At the r2SCAN+rVV10 level, TlBiSF2 (P3m1) shows an E_form of -1.60 eV/atom. At the r2SCAN+rVV10 level, NaAlSiO4 (P2_13) shows an E_form of -2.98 eV/atom. In experiments on NaAlSiO4 (nepheline, P63), the formation enthalpy is -504 kcal/mol (298 K). According to GGA-PBE, CsCu6P2 (P4/mmm) has an E_form of -0.15 eV/atom. At the HSE06 hybrid DFT level, ilmenite-type LiAsO3 (R-3) shows an E_form of -1.62 eV/atom. According to r2SCAN meta-GGA, ordered Ga0.125Al0.875 (Fm-3m) has an E_form of 0.04 eV/atom. At the r2SCAN meta-GGA level, Cd2SiO4 (Fd-3m) shows an E_form of -1.95 eV/atom. At the r2SCAN meta-GGA level, BaMg2PbH2 (P-3m1) shows an E_form of -0.43 eV/atom. At the r2SCAN meta-GGA level, Ca3C3O (P4/mmm) shows an E_form of -1.04 eV/atom.